First-principles data

| compound | space group | observed | functional | result |
|---|---|---|---|---|
| C15H8FNO2 | P-1 | - | r²SCAN+rVV10 shifted to the HSE06 gap | refractive index n at 45° from [010] (λ = 589 nm) 1.50; principal refractive index at 589 nm (34° from a) 2.10; refractive index at 589 nm at 16° to the c axis 2.46 |
| CaIrO3-type sodium nickel fluoride | - | NaNiF3 (Pnma): refractive index = 1.462 (at 589 nm) | r²SCAN+U shifted to the HSE06 gap | refractive index na at 589 nm 1.50; refractive index along the b axis at 589 nm 1.48; n (E ∥ c, λ = 589 nm) 1.49 |
| CsLuS2 | P6_3/mmc | - | r²SCAN+rVV10 shifted to the HSE06 gap | refractive index at 589 nm (E ⊥ c) 2.31; n (E ∥ c, λ = 589 nm) 2.26 |
| C9H7Cl2NO | P-1 | - | r²SCAN+rVV10 shifted to the HSE06 gap | refractive index n at 32° from [010] (λ = 589 nm) 1.62; principal refractive index at 589 nm (21° from a) 2.16; refractive index at 589 nm at 48° to the c axis 2.23 |
| C12H8O3 | P-1 | - | r²SCAN+rVV10 shifted to the HSE06 gap | refractive index n at 24° from [010] (λ = 589 nm) 1.53; principal refractive index at 589 nm (28° from a) 2.03; refractive index at 589 nm at 48° to the c axis 2.28 |
| FeAlTiO5 | Cmc2_1 | - | r²SCAN+U shifted to the HSE06 gap | refractive index na at 589 nm 2.14; refractive index along the b axis at 589 nm 2.18; n (E ∥ c, λ = 589 nm) 2.08 |
| PmMo3(BO3)4 | R32 | - | r²SCAN+U shifted to the HSE06 gap | refractive index at 589 nm (E ⊥ c) 2.03; n (E ∥ c, λ = 589 nm) 1.96 |
| Rb3CeDy2S6 | C2/m | - | r²SCAN+rVV10 shifted to the HSE06 gap | index of refraction at 589 nm for light polarized perpendicular to the ab-plane 1.99; principal refractive index at 589 nm (33° from a) 2.08; refractive index n at 33° from [010] (λ = 589 nm) 2.08 |